Calculated properties

When beryllium iron chromium oxide (BeFeCrO4) in Pnma is calculated with DFT-r2SCAN, the ρ is 4.67 g/cm³, the ΔE vs. competing phases is 52 meV atom⁻¹ and the cohesion energy is 5.61 eV per atom.